At the r²SCAN level, an O atom (bonded to 1 In and 2 Ga at 1.81 to 2.27 Å) in amorphous InGaZnO4 (cooled at 270 K/ps) (defect-free, quenched sample 3) (remark: such values missed their lab check; a learned potential made the glass) shows a ¹⁷O quadrupolar coupling constant C_Q of 4.63 MHz and a η (EFG) of 0.61.